Calculated properties

According to r2SCAN meta-GGA, interstitial H in zinc-blende GaP (space group F-43m) (charge -1, C3v symmetry) has a bond length r(H–Ga) at the defect centre (64-site cell, one-point Brillouin-zone sampling) of 1.705 angstrom and a total spin magnetic moment of 0 μ_B.
According to PBEsol at r2SCAN's lattice, Ga on Al's site next to interstitial H in alpha-Al2O3 (space group R-3c) (charge -1, C3 symmetry) has a length of the defect's H-Ga bond of 1.586 angstrom.
According to RPBE at r2SCAN's lattice, interstitial H in zinc-blende GaAs (space group F-43m) (charge -1, C3v symmetry) has a bond length r(H–Ga) at the defect centre (64-site cell, one-point Brillouin-zone sampling) of 1.671 angstrom.
According to PBEsol at r2SCAN's lattice, the vacancy–H complex (V(O)–H(i)) in beta-Ga2O3 (+1 charge state, 3-fold coordinated O site, Cs symmetry) (remark: the H fills the vacancy) has a length of the defect's H-Ga bond of 1.637 angstrom.